Formula	Symmetry	Theory	Density of states within about 0.4 eV of the Fermi energy [states/eV per atom]
SnHfTa2S8	P2/m, no. 10	r2SCAN+D3(BJ)	0.369